1. hafnium diboride (HfB2) (No. 191), Mn in solid solution, chemical-potential range limited by precipitation of the pure elements or by vacancies forming spontaneously, without other compounds as competing phases: r2SCAN meta-GGA (remark: not checked against measurements; may not be converged with the cell's size; this route is in doubt) activation energy for interstitial diffusion at equilibrium under Hf-rich conditions, referenced to the most stable site 7.69 eV, activation energy for interstitial diffusion at equilibrium under B-rich conditions, referenced to the most stable site 10.90 eV
2. niobium disilicide (NbSi2) (No. 180), Au in solid solution, chemical-potential range limited by precipitation of the pure elements or by vacancies forming spontaneously, without other compounds as competing phases: PBEsol on r²SCAN geometries (remark: not checked against measurements) activation energy for interstitial diffusion at equilibrium under Nb-rich conditions, referenced to the most stable site 4.36 eV, activation energy for interstitial diffusion at equilibrium under Si-rich conditions, referenced to the most stable site 3.73 eV
3. zirconium diboride (ZrB2) (No. 191), Re in solid solution, chemical-potential range limited by precipitation of the pure elements or by vacancies forming spontaneously, without other compounds as competing phases: PBEsol on r²SCAN geometries (remark: not checked against measurements; may not be converged with the cell's size; this route is in doubt) activation energy for interstitial diffusion at equilibrium under Zr-rich conditions, referenced to the most stable site 9.94 eV, activation energy for interstitial diffusion at equilibrium under B-rich conditions, referenced to the most stable site 13.19 eV